{"compound": "BiGaSeO6", "space_group": "P312", "method": "PET-OMAD-S+D3(BJ) (machine-learned potential)", "modulus of rigidity (Hill average) [GPa]": 69.02, "VRH-averaged elastic modulus E [GPa]": 180.1, "C11 [GPa]": 282.2, "C12 [GPa]": 133.9, "C13 [GPa]": 96.19, "C33 [GPa]": 198.5}
{"compound": "FeNi5Pd", "space_group": "Imm2", "method": "SevenNet-0 (machine-learned potential)", "modulus of rigidity (Hill average) [GPa]": 63.35, "VRH-averaged elastic modulus E [GPa]": 172.3, "Voigt-Reuss-Hill Poisson ratio ν_VRH": 0.360, "aggregate compressional wave velocity VP [km s⁻¹]": 5.563, "shear sound speed (polycrystalline) [km s⁻¹]": 2.601, "θD from elastic constants [K]": 385.7}
{"compound": "Au3AgIn5", "space_group": "I-4m2", "method": "PET-OMat-S (machine-learned potential)", "modulus of rigidity (Hill average) [GPa]": 13.42, "VRH-averaged elastic modulus E [GPa]": 37.17, "C11 [GPa]": 76.32, "C12 [GPa]": 38.65, "C13 [GPa]": 45.40, "C33 [GPa]": 71.63}
{"compound": "ScHfSn", "space_group": "P4/nmm", "method": "PET-MAD-S 1.6 (machine-learned potential)", "modulus of rigidity (Hill average) [GPa]": 47.10, "VRH-averaged elastic modulus E [GPa]": 117.5, "C11 [GPa]": 121.1, "C12 [GPa]": 66.41, "C13 [GPa]": 39.50, "C33 [GPa]": 164.6}
{"compound": "nickel vanadium sulfide (NiV2S4)", "space_group": "C2/m", "method": "MACE-MPA-0 (machine-learned potential)", "modulus of rigidity (Hill average) [GPa]": 46.99, "VRH-averaged elastic modulus E [GPa]": 118.1, "Voigt-Reuss-Hill Poisson ratio ν_VRH": 0.257, "aggregate compressional wave velocity VP [km s⁻¹]": 5.575, "shear sound speed (polycrystalline) [km s⁻¹]": 3.190, "θD from elastic constants [K]": 429.4}
{"compound": "RbSbF4", "space_group": "C2", "system": "on the lattice of CsSbF4", "method": "r2SCAN", "modulus of rigidity (Hill average) [GPa]": 5.08, "VRH-averaged elastic modulus E [GPa]": 11.28, "Voigt-Reuss-Hill Poisson ratio ν_VRH": 0.111, "aggregate compressional wave velocity VP [km s⁻¹]": 1.790, "shear sound speed (polycrystalline) [km s⁻¹]": 1.185}
{"compound": "Ag-Cu compound Ag9Cu", "space_group": "Pmmm", "method": "PET-MAD-S 1.6 (machine-learned potential)", "modulus of rigidity (Hill average) [GPa]": 29.30, "VRH-averaged elastic modulus E [GPa]": 79.26, "Voigt-Reuss-Hill Poisson ratio ν_VRH": 0.352, "aggregate compressional wave velocity VP [km s⁻¹]": 3.554, "shear sound speed (polycrystalline) [km s⁻¹]": 1.697, "θD from elastic constants [K]": 221.5}
{"compound": "Ta-Rh-Fe-Al compound Ta3RhFe2Al3", "space_group": "P-62m", "method": "PBEsol", "modulus of rigidity (Hill average) [GPa]": 77.66, "VRH-averaged elastic modulus E [GPa]": 207.0, "C11 [GPa]": 311.2, "C12 [GPa]": 151.4, "C13 [GPa]": 178.3, "C33 [GPa]": 232.8}
{"compound": "Al5SeS4", "space_group": "Immm", "system": "on the lattice of Sc5SeS4", "method": "PET-OMAD-S (machine-learned potential)", "modulus of rigidity (Hill average) [GPa]": 23.86, "VRH-averaged elastic modulus E [GPa]": 63.03, "Voigt-Reuss-Hill Poisson ratio ν_VRH": 0.321, "aggregate compressional wave velocity VP [km s⁻¹]": 5.282, "shear sound speed (polycrystalline) [km s⁻¹]": 2.715, "θD from elastic constants [K]": 348.4}
{"compound": "zinc-blende CuCl", "space_group": "F-43m", "method": "GFN1-xTB (tight binding)", "modulus of rigidity (Hill average) [GPa]": 12.63, "VRH-averaged elastic modulus E [GPa]": 35.40, "C11 [GPa]": 69.53, "C12 [GPa]": 54.81, "C44 [GPa]": 18.14, "observed": "shear modulus 8.9 GPa, Young's modulus 24.8 GPa, C11 45.4 GPa (cubic, single crystal, 298 K), C12 36.3 GPa (sphalerite), C44 15.35 GPa (sphalerite)"}
{"compound": "TiTaNiSi3", "space_group": "Amm2", "method": "MACE-MPA-0 (machine-learned potential)", "modulus of rigidity (Hill average) [GPa]": 77.56, "VRH-averaged elastic modulus E [GPa]": 201.7, "Voigt-Reuss-Hill Poisson ratio ν_VRH": 0.300, "aggregate compressional wave velocity VP [km s⁻¹]": 6.139, "shear sound speed (polycrystalline) [km s⁻¹]": 3.280, "θD from elastic constants [K]": 449.7}
{"compound": "AuPd2CoSn2", "space_group": "P3m1", "method": "PET-OMat-S (machine-learned potential)", "modulus of rigidity (Hill average) [GPa]": 23.37, "VRH-averaged elastic modulus E [GPa]": 65.94, "C11 [GPa]": 180.5, "C12 [GPa]": 115.3, "C13 [GPa]": 94.35, "C33 [GPa]": 152.2}
{"compound": "Ga5Al2As5Sb2", "space_group": "R3m", "method": "PET-OMAD-S+D3(BJ) (machine-learned potential)", "modulus of rigidity (Hill average) [GPa]": 34.09, "VRH-averaged elastic modulus E [GPa]": 86.78, "C11 [GPa]": 113.0, "C12 [GPa]": 39.40, "C13 [GPa]": 34.80, "C33 [GPa]": 129.2}
{"compound": "Mn2Hg2STe3", "space_group": "R3m", "method": "SevenNet-l3i5 (machine-learned potential)", "remark": "not the ground state", "modulus of rigidity (Hill average) [GPa]": 11.62, "VRH-averaged elastic modulus E [GPa]": 31.68, "C11 [GPa]": 53.02, "C12 [GPa]": 29.43, "C13 [GPa]": 28.74, "C33 [GPa]": 70.61}
{"compound": "RuAgCu2", "space_group": "P2/m", "method": "MACE-MPA-0 (machine-learned potential)", "modulus of rigidity (Hill average) [GPa]": 53.93, "VRH-averaged elastic modulus E [GPa]": 144.3, "Voigt-Reuss-Hill Poisson ratio ν_VRH": 0.338, "aggregate compressional wave velocity VP [km s⁻¹]": 4.724, "shear sound speed (polycrystalline) [km s⁻¹]": 2.338, "θD from elastic constants [K]": 323.1}
{"compound": "Mn2GeSe4", "space_group": "I-42m", "method": "MACE-MPA-0 (machine-learned potential)", "modulus of rigidity (Hill average) [GPa]": 10.45, "VRH-averaged elastic modulus E [GPa]": 27.07, "Voigt-Reuss-Hill Poisson ratio ν_VRH": 0.295, "aggregate compressional wave velocity VP [km s⁻¹]": 2.828, "shear sound speed (polycrystalline) [km s⁻¹]": 1.526, "θD from elastic constants [K]": 170.4}